Within r2SCAN meta-GGA, Hf$_2$RuAu in P4/mmm is found to have a reflectance (450 nm) of 38 %, a reflectance (550 nm) of 44 %, a reflectance (633 nm) of 51 % and a reflectance (650 nm) of 53 %.
Within r2SCAN meta-GGA, Sr$_2$AgSi$_3$ in Fmmm is found to have an interband ε2 (3 eV) of 13 and an interband ε2 (5 eV) of 7.2.